Calculated properties

Task: estimate the optB88-vdW//rev-vdW-DF2 result for the reaction MoI4* → MoI3* + I* on Si-terminated tetragonal MoSi2(112) precovered with 8.1 Cl per nm² (1.24 nm² cell) (remark: the same calculation in rev-vdW-DF2 missed its lab check on clean surfaces' barriers; the surface itself rearranges; it may split as it lands; the layer has a lower arrangement that the search missed; the layer rearranges into a higher form than its reference, and a lower one may exist; may include a further rebuilding of the surface; no saddle, and the path may rise further).
Answer: energy of the proposed path's top above the adsorbed reactant 2.06 eV

Task: estimate the RPBE//rev-vdW-DF2 result for breakdown of Al(CH$_{3}$)F$_{2}$ already adsorbed on molybdenum (110) into AlF$_{2}$* and CH$_{3}$* (remark: no saddle, as the path falls straight to the products).
Answer: energy of the proposed path's top above the adsorbed reactant 0.44 eV and energy of the proposed path's top relative to the gas-phase reactant -0.63 eV

Task: estimate the rev-vdW-DF2 result for MoO$_{2}$Cl$_{2}$* → MoOCl$_{2}$* + O* on Mo$_{3}$Si(110), Si-terminated, 7.4 CH$_{3}$ nm⁻² precoverage (1.35 nm² cell) (remark: this method missed its lab check on clean surfaces' barriers; the surface itself rearranges; the layer rearranges into a higher form than its reference, and a lower one may exist; the layer has a lower arrangement that the search missed; the barrier may be far too high, as the path may not begin at the reactant's lowest pose; the barrier may be far too high, as the top wasn't joined to the reactant; no saddle, as the path falls straight to the products).
Answer: energy of the proposed path's top above the adsorbed reactant 0.74 eV

Q: What does rev-vdW-DF2 give for the reaction CHC(O)O* → CHCO* + O* on Ir(100) (remark: this method missed its lab check; no saddle was found on the path)?
A: The energy of the proposed path's top above the adsorbed reactant is 0.57 eV.

Task: estimate the optB88-vdW//rev-vdW-DF2 result for the reaction Ni(CH2CHCH2)2* → Ni(CH2CHCH2)* + CH2CHCH2* on Ni/Si-terminated NiSi(111) precovered with 2.6 N(CH3)2 per nm² (1.16 nm² cell) (remark: the same calculation in rev-vdW-DF2 missed its lab check on clean surfaces' barriers; the layer rearranges into a higher form than its reference, and a lower one may exist; no saddle was found on the path).
Answer: energy of the proposed path's top above the adsorbed reactant 0.40 eV

Task: estimate the RPBE//rev-vdW-DF2 result for the reaction Al(EtCp)I* → AlI* + (EtCp)* on Al-terminated Ni2Al3(10-11) (remark: no saddle, as the path falls straight to the products).
Answer: energy of the proposed path's top above the adsorbed reactant 0.08 eV

Task: estimate the r2SCAN+rVV10//rev-vdW-DF2 result for O transfer from adsorbed O$_{3}$ to the surface, leaving adsorbed O$_{2}$, on Rh(211) already bearing 1.7 MeCp ligands per square nanometer (1.78 nm² cell) (remark: the same calculation in rev-vdW-DF2 missed its lab check on clean surfaces' barriers; an adsorbed state may be short-lived; it may split as it lands; the layer has a lower arrangement that the search missed; no saddle was found on the path; the slab's lower magnetic state isn't used).
Answer: energy of the proposed path's top above the adsorbed reactant 0.05 eV

Task: estimate the optB88-vdW//rev-vdW-DF2 result for SiHCl$_{2}$* → SiHCl* + Cl* on the Si/Ti-terminated C54-TiSi$_{2}$(131) surface (lattice parameters a < b < c) (remark: the same calculation in rev-vdW-DF2 missed its lab check; no saddle, as the path falls straight to the products; the top lies below the separated reactants or products).
Answer: energy of the proposed path's top above the adsorbed reactant -0.01 eV

Q: What does r2SCAN+rVV10//rev-vdW-DF2 give for the reaction O3* → O2* + O* on Ru(10-15) precovered with 2.2 tmm per nm² (1.35 nm² cell, tmm: trimethylenemethane) (remark: the same calculation in rev-vdW-DF2 missed its lab check on clean surfaces' barriers; an adsorbed state may be short-lived; it may split as it lands; the layer has a lower arrangement that the search missed; the layer rearranges into a higher form than its reference, and a lower one may exist; the search may have missed a lower arrangement of the layer; the barrier may be far too high, as the top wasn't joined to the reactant; no saddle, as the path falls straight to the products; further bonds break past the saddle)?
A: The energy of the proposed path's top above the adsorbed reactant is 0.59 eV.

Task: estimate the RPBE//rev-vdW-DF2 result for the reaction Zr(N(CH3)2)3(Cp)* → Zr(CH3NCH2)(N(CH3)2)2(Cp)* + H* on Si-terminated ZrSi2(021) (axes c < a < b) (remark: no saddle was found on the path; the reactant is unbound in this method, so this means little).
Answer: energy of the proposed path's top above the adsorbed reactant 1.17 eV

Task: estimate the optB88-vdW//rev-vdW-DF2 result for the reaction Pt(CH2CHCH2)2* → Pt(CH2CHCH2)* + CH2CHCH2* on Si-terminated PtSi(011) (axes b < a < c) precovered with 3.8 CH2CHCH2 per nm² (1.58 nm² cell) (remark: the same calculation in rev-vdW-DF2 missed its lab check on clean surfaces' barriers; the layer rearranges into a higher form than its reference, and a lower one may exist; no saddle, and the path may rise further).
Answer: energy of the proposed path's top above the adsorbed reactant 0.34 eV

Task: estimate the r2SCAN+rVV10//rev-vdW-DF2 result for the reaction Ru(dmbd)(CO)3* → Ru(CO)3* + dmbd* on Al-terminated RuAl(100) precovered with 22.3 Ru per nm² (1.61 nm² cell, dmbd: 2,3-dimethylbutadiene) (remark: the same calculation in rev-vdW-DF2 missed its lab check on clean surfaces' barriers; may include the slab's own magnetism; an adsorbed state may be short-lived; it may split as it lands; the surface itself rearranges; the layer rearranges into a higher form than its reference, and a lower one may exist; the search may have missed a lower arrangement of the layer; no saddle was found on the path).
Answer: energy of the proposed path's top above the adsorbed reactant 0.20 eV

Q: What does optB88-vdW//rev-vdW-DF2 give for O$_{2}$(ads) → 2 O(ads) on mixed-terminated (Hf/N) HfN(100) (remark: the same calculation in rev-vdW-DF2 missed its lab check; no saddle was found on the path)?
A: The energy of the proposed path's top above the adsorbed reactant is 0.00 eV and the energy of the proposed path's top relative to the gas-phase reactant is -4.39 eV.